Calculated properties

[PBEsol] VN [P-6m2, hexagonal], on the lattice of WN (remark: doubtful): DOS within ~0.2 eV of EF = 0.137 states/eV per atom
[PBEsol] CrNbO4 [Cmmm, orthorhombic]: DOS within ~0.2 eV of EF = 0.195 states/eV per atom, DOS spin polarization near EF = 83.49 %, maximum spin magnetic moment on a single atom = 2.677 Bohr magnetons
[PBEsol] NbOTe [Pmn2_1, orthorhombic], at 10 GPa: DOS within ~0.2 eV of EF = 0.571 states/eV per atom
[PBE] TaSiC2 [R3m, rhombohedral], -2.4% uniaxial strain along [1-100]: DOS within ~0.2 eV of EF = 0.403 states/eV per atom, Fermi-surface average of vF = 3.531 10⁵ m/s, E_strain = 7.951 meV/atom, applied uniaxial stress (σ > 0 for tension) = -8.068 GPa
[PBE] BaHg [Pm-3m, cubic]: DOS within ~0.2 eV of EF = 0.732 states/eV per atom, Fermi-surface average of vF = 6.343 10⁵ m/s, G_VRH = 12.79 GPa, Hill Young's modulus EH = 32.39 GPa, elastic constant C11 = 36.78 GPa, elastic constant C12 = 16.17 GPa
[PBEsol] Pt3Zn3Sn2 [Pmm2], -2.4% uniaxial strain along [100], other dimensions held: DOS within ~0.2 eV of EF = 0.331 states/eV per atom, E_strain = 6.813 meV/atom, applied uniaxial stress (σ > 0 for tension) = -5.317 GPa
[PBEsol] ZrCoH3 [Cmcm, orthorhombic]: DOS within ~0.2 eV of EF = 0.492 states/eV per atom
[PBE] Au2NiIn [Pmmm, orthorhombic]: DOS within ~0.2 eV of EF = 0.577 states/eV per atom, Fermi-surface average of vF = 5.050 10⁵ m/s, G_VRH = 35.60 GPa, Hill Young's modulus EH = 98.57 GPa, Poisson's ratio νH in the Hill approximation = 0.385, aggregate compressional wave velocity VP = 3.688 km s⁻¹
[AM05] PdPt5 [P-6m2, hexagonal]: DOS within ~0.2 eV of EF = 1.828 states/eV per atom
[r2SCAN] ZrTaSi2 [Pmmm, orthorhombic]: DOS within ~0.2 eV of EF = 0.487 states/eV per atom, Fermi-surface average of vF = 6.086 10⁵ m/s
[RPBE] CoPt2Ni2Si4 [P3m1]: DOS within ~0.2 eV of EF = 0.493 states/eV per atom
[PBEsol] HP-LaPdSn: DOS within ~0.2 eV of EF = 0.295 states/eV per atom
[revPBE] ordered TiSi0.5Ge1.5 [Cm, monoclinic]: DOS within ~0.2 eV of EF = 0.553 states/eV per atom
[LDA] NbWS2Se2 [P3m1, trigonal], -0.8% biaxial strain in the (0001) plane: DOS within ~0.2 eV of EF = 0.464 states/eV per atom
[r2SCAN] Ge2Al2Te5 [P-3m1, trigonal], on the lattice of Ge2Ga2Te5 (remark: doubtful): DOS within ~0.2 eV of EF = 0.100 states/eV per atom
[LDA] LaRh2InBi [I4mm, tetragonal]: DOS within ~0.2 eV of EF = 0.731 states/eV per atom
[PBEsol] NbTiGa6 [C2/m, monoclinic]: DOS within ~0.2 eV of EF = 0.270 states/eV per atom
[r2SCAN] tetragonal rutile VO2: DOS within ~0.2 eV of EF = 0.451 states/eV per atom, DOS spin polarization near EF = 100 %, G_VRH = 123.0 GPa, Hill Young's modulus EH = 316.1 GPa, elastic constant C11 = 324.1 GPa, elastic constant C12 = 232.8 GPa
[r2SCAN] LaAgNi [P-6m2, hexagonal]: DOS within ~0.2 eV of EF = 0.663 states/eV per atom, Fermi-surface average of vF = 3.748 10⁵ m/s
[PBE] MnFeB8 [C2/m, monoclinic]: DOS within ~0.2 eV of EF = 0.128 states/eV per atom, DOS spin polarization near EF = -24.39 %, maximum spin magnetic moment on a single atom = 0.525 Bohr magnetons
[optB88-vdW] MoN [P6_3/mmc, hexagonal]: DOS within ~0.2 eV of EF = 0.383 states/eV per atom
[AM05] AgZr2 [I4/mmm, tetragonal]: DOS within ~0.2 eV of EF = 0.631 states/eV per atom, Fermi-surface average of vF = 3.992 10⁵ m/s
[PBE] Mo2Co [Fm-3m, cubic], at 1.5 GPa: DOS within ~0.2 eV of EF = 1.227 states/eV per atom, Fermi-surface average of vF = 3.456 10⁵ m/s
[WC] ordered VGe0.5Sn0.5 [P3m1, trigonal]: DOS within ~0.2 eV of EF = 1.157 states/eV per atom, Fermi-surface average of vF = 2.980 10⁵ m/s